{"formula": "interstitial hydrogen close to the interface of o-Hf0.5Zr0.5O2(100) with amorphous Al2O3", "case": "5.4 Å into the amorphous Al2O3 from interface 2, bonded to 1 O at charge +1, bonded to 2 Al at charge -1", "xc": "HISS", "remark": "one site in one model; its depth differs with its charge; the same calculation in HSE06 missed its lab check", "transition level above valence band of orthorhombic Hf0.5Zr0.5O2 (+1/-1) [eV]": 4.56}
{"formula": "adsorbate-free 4H-SiC(11-20) surface", "case": "Ga atom (in C2H6Ga; bonded to 2 C, and to C of the surface) of reacted GaMe3 (split into C2H6Ga (on C) and CH3 (on Si)), coverage 0.93 per nm²", "xc": "HSE06 ΔSCF on r²SCAN+rVV10 geometries", "remark": "not checked against measurements; other products may be lower", "core-level Ga 2p3/2 binding-energy shift (relative to Ga bonded to 3 C in gaseous GaMe3) [eV]": -0.47}
{"formula": "HfSiO4", "sg": "I41/amd", "case": "Si on Hf's site next to Y on Hf's site, charge -1, atom: Y with 8 O at 2.17 to 2.49 Å, part of the defect", "xc": "PBEsol ΔSCF on r²SCAN geometries", "remark": "such values missed their lab check, which had only other elements", "core-level Y 3d binding-energy shift (relative to Y on Hf's site at charge -1) [eV]": 0.12}
{"formula": "Au interstitial in a-W50Si20N30", "case": "relaxed from the largest voids, mean over sites", "xc": "PBEsol on r²SCAN geometries", "remark": "not checked against measurements; a learned potential made the glass; an estimate, as the glass settled further at some sites", "solution energy (against bulk Au) [eV]": 1.00}
{"formula": "Ir(111), with a quarter layer of O in fcc hollows (2×2)", "case": "surface Ir atom (bonded to 9 Ir, and to O and C of the adsorbate; 1.3 Å below the adsorbate-free surface's top heavy atom) beside reacted Cr(CO)6 (split into C4CrO4 (on Ir), CO2 (with O from the slab, with no bond to the surface) and CO (on Ir)), coverage 0.98 per nm²", "xc": "r²SCAN ΔSCF on r²SCAN+rVV10 geometries", "remark": "its lab check passed, but had no case like this; other products may be lower", "core-level Ir 4f7/2 binding energy (from the Fermi level, calibrated to one measured line) [eV]": 60.49, "core-level Ir 4f7/2 binding-energy shift (relative to the substrate's own line) [eV]": -0.32, "initial-state part of the Ir 4f7/2 shift (relative to the substrate's own line) [eV]": -0.33, "final-state (screening) part of the Ir 4f7/2 shift (relative to the substrate's own line) [eV]": 0.01}
{"formula": "reaction Ru(C2H5)Cp(CO)2* → Ru(C2H4)Cp(CO)2* + H* on Ru(10-15)", "xc": "harmonic transition-state theory on rev-vdW-DF2", "remark": "this method missed its lab check on barriers; an adsorbate's ring lies on the surface, and has nearly left its metal", "log10 of the backward rate constant in s⁻¹ (300 °C, per site at unit coverages)": -12.1}
{"formula": "OH- and H-passivated Ge(100)-2×1 (one of each per dimer, OH lining one side of the row and H the other)", "case": "Zr atom (in Cl3Zr; bonded to 3 Cl, and to 2 O of the surface) of the adsorbed product of the step O-H* + ZrCl4 → O-ZrCl3* + HCl, coverage 0.78 per nm²", "xc": "r²SCAN ΔSCF on r²SCAN+rVV10 geometries", "remark": "its lab check passed, but had no case like this; its calibration, in a metal, may not carry over; the product may have lower forms; less sure, as electrons probably drifted into a level that the hole pulls down; less sure for a transition metal in a compound", "core-level Zr 3d5/2 binding energy (from the vacuum level of the adsorbate-free surface, calibrated to one measured line) [eV]": 186.48}
{"formula": "wurtzite gallium nitride", "case": "interstitial F complexed with Si substituting for Ga, charge 0, Cs symmetry, local vibrational mode: the 7th highest of 10 found about its light atoms, shared by the defect's F and Si, in a phonon gap", "xc": "r2SCAN", "remark": "its lab check passed, but had no case like this; further local modes may be missing", "harmonic wavenumber [cm-1]": 421, "harmonic wavenumber (³⁰Si in place of ²⁸Si at the defect's Si) [cm-1]": 418, "harmonic wavenumber (¹⁵N in place of ¹⁴N at an N 1.84 Å from the defect's Si) [cm-1]": 419}